Calculated properties

Within HSE06 (relaxed in HSE06), interstitial O in amorphous In-Ga-Zn oxide (In:Ga:Zn = 2:1:1) (at a site where it rests at charge 0 as a peroxide ion, with O bonded to Ga at 2.09 Å, In at 2.29 Å, and O bonded to In at 2.18 Å, In at 2.19 Å) (remark: a learned potential made the glass; not checked against measurements, and a related check on crystals missed; the RPA puts such levels lower in energy; one site in one model) is found to have an E_CBM - E(0/-2) of 0.82 eV.
Within r²SCAN+rVV10, N on B's site in free-standing monolayer h-BN (remark: the conduction band edge is a weakly bound state; such values missed their lab check) is found to have an E_CBM - E(+1/0) of 4.43 eV and an E_CBM - E(0/-1) of 0.20 eV.
Within HSE06, interstitial H in amorphous Ga-Zn-O with an Ga/Zn atomic ratio of 1/2 (average over sites) (remark: a learned potential made the glass; not checked against measurements; the RPA puts such levels lower in energy; some of its traps are shallow in r2SCAN, and may ionise in a larger cell) is found to have an E_CBM - E(+1/-1) of -0.35 eV and an E_CBM − ε(+1/-1), with any energy-lowering hop made in each charge state of -0.34 eV.
N on O's site in amorphous In-Ga-Zn oxide (In:Ga:Zn = 2:3:1) (at an O site originally bonded to Ga at 1.88 Å, Ga at 2.02 Å, Zn at 2.12 Å, In at 2.22 Å) was studied in HSE06 (remark: a learned potential made the glass; not checked against measurements, and a related check on crystals missed; the RPA puts such levels lower in energy; one site in one model), where its E_CBM - E(+1/-1) equals 1.33 eV.